DFT results

When Al$_{3}$BC in P6$_{3}$/mmc is calculated with HSE06 + SOC, the undoped Seebeck coefficient (a, 600 K) is -217 μV/K, the undoped Seebeck coefficient (a, 900 K) is -137 μV/K, the undoped Seebeck coefficient (c, 600 K) is -793 μV/K and the undoped Seebeck coefficient (c, 900 K) is -602 μV/K.

We ran r²SCAN on LaMoN3 in R3c (at 300 K) and found that its lattice thermal conductivity within one 100 nm grain (a) is 4.2 W/(m K), its lattice thermal conductivity within one 100 nm grain (b) is 4.2 W/(m K) and its lattice thermal conductivity within one 100 nm grain (c) is 3.6 W/(m K).

When the S 2p3/2 core level of stannite copper cadmium tin sulfide in I$\bar{4}$2m is calculated with HSE, the binding energy from the valence band top is 161.25 eV.

When InAlS$_{3}$ in Cmc2$_{1}$ is calculated with r²SCAN and r²SCAN+rVV10, the largest Pockels coefficient is 2.19 pm/V, the largest n3r is 40.0 pm/V and the largest n3r over the permittivity along the field is 2.99 pm/V.